First-principles data

Ta2VTe2 (I4/mmm), (001) surface by r2SCAN+rVV10 -> electron work function 3.89 eV
Hf1 Ir4 Sc2 Ti1 (Immm), (110) slab by PET-MAD -> MLIP molecular adsorption energy of CO (MLIP-relaxed structures) -1.82 eV
Al2 As3 In1 (I-4m2) by r2SCAN+rVV10 -> mean atomic volume 24.4 Å^3/atom
TaSbO4F2 (P-1) by hybrid DFT (HSE06) -> theoretical direct band gap 5.20 eV
Al4 Be1 C9 Mg3 Si4 (Cmcm) by DFT (r2SCAN) -> density ρ 3.09 g/cc, energy above the lowest-energy combination of other phases 60 meV/atom, cohesive energy 5.43 eV atom⁻¹
O1 Tl1 Zr2 (P-3m1) by DFT (r2SCAN) -> density ρ 9.22 g/cc, energy above the lowest-energy combination of other phases 228 meV/atom, cohesive energy 5.37 eV atom⁻¹, electronic density of states at the Fermi level N(EF) 0.51 per eV per atom
SO3 (P212121), ion: H, by: interstitial, directions: 3 by r2SCAN (on a learned potential's structures, which DFT didn't relax again where its forces were small, with any size correction from that potential's own relaxations) -> 3D migration barrier of interstitial H 0.19 eV
Ba1 Ge1 La1 Pd4 Si3 (P4/mmm) by DFT (r2SCAN) -> density ρ 7.11 g/cc, energy above the lowest-energy combination of other phases 36 meV/atom, cohesive energy 4.84 eV atom⁻¹, electronic density of states at the Fermi level N(EF) 0.49 per eV per atom
Al8 Re9 Si10 (I4mm) by DFT (r2SCAN) -> magnetization M 0.00 μ_B/atom
Fe1 Sn1 Ta1 (F-43m), elements: metals by DFT (r2SCAN) -> formation energy E_f of the most favorable swap defect between two different elements 1.90 eV
Al9 O1 (P3m1) by r2SCAN+rVV10 -> formation energy per atom -0.46 eV atom⁻¹
Li4 Na1 Rb2 Sb1 Te2 (I4/mmm) by HSE06+D3 -> magnetization M 0.00 μ_B/atom
Hf2AlN MAX phase (P63/mmc), face: (0 0 1) by r2SCAN+rVV10 -> E_surf of the energetically most favourable (001) termination 2.29 J m⁻², work function Φ of the (001) surface (lowest-energy termination) 4.07 eV
As2 Mg1 O6 (Pbcn), (110) slab by DFT (r2SCAN) -> E_vac − E_VBM 8.05 eV
As4 S29 (P1) by r2SCAN+D4 -> bulk modulus 8 GPa
Ba1 Ca1 Ge8 H6 La6 Mg4 Sc4 (P4mm) by DFT (r2SCAN) -> bulk modulus 59 GPa
N11 Sc1 Ti8 (C2/m) by DFT (r2SCAN) -> density ρ 4.59 g/cc, energy above the lowest-energy combination of other phases 46 meV/atom, cohesive energy 6.47 eV atom⁻¹, electronic density of states at the Fermi level N(EF) 0.23 per eV per atom
LiBa3TeF5 (P4/nmm), (104) surface by HSE06, as a correction to r2SCAN -> HSE06 depth of the valence band maximum below the vacuum level 4.32 eV, electron affinity (EA) from the HSE06 hybrid functional 0.83 eV
Au1 Ga1 Zr1 (P63mc) by DFT (r2SCAN) -> modulus of rigidity 67 GPa, E-modulus 171 GPa
Ag16UHfTa14O48 (R3) by r2SCANh -> formation energy per atom -2.28 eV atom⁻¹
GaVI3 (R3c) by r2SCAN+rVV10 -> theoretical Eg 1.45 eV
Ca1 O4 Ta2 (Pbcm) by hybrid DFT (HSE06) -> mean atomic volume 12.5 Å^3/atom
As1 Cs1 S5 Se1 (Pnma) by r2SCAN+rVV10 -> elongation of the equilibrium morphology 1.06, Wulff shape flatness 1.13, ⟨γ⟩_Wulff 0.17 J m⁻², formation energy of a 5-nanometer particle -0.339 eV atom⁻¹
Cd2 F4 Pb3 S3 (C2), (10-3) slab by DFT (r2SCAN) -> E_surf 0.40 J m⁻²